Simulation summary

Cd$_{2}$CuCs$_{3}$F$_{9}$ (space group C2/m) by DFT-r2SCAN → b-axis hole effective mass 1.7 m₀, m*$_{h}$ (19° off [10$\bar{1}$]) 4.2 m₀
BiBa$_{2}$CsO$_{5}$ (space group Immm) by DFT-r2SCAN → cell volume per atom 19.5 A^3/atom
ThNi2Zn (space group R-3m) by DFT-r2SCAN → Fermi-level DOS projected onto Th 6d orbitals (per eV per Th atom) 0.60, Fermi-level DOS projected onto Th 5f orbitals (per eV per Th atom) 0.21, Fermi-level DOS projected onto Ni 3d orbitals (per eV per Ni atom) 0.29, Fermi-level DOS projected onto Zn 3d orbitals (per eV per Zn atom) 0.014
ZnThGe$_{2}$ (space group I4/mmm) by DFT-r2SCAN → magnitude of C$_{Q}$(Zn) 6.03 MHz, max. NQR freq. (Zn) 1.81 MHz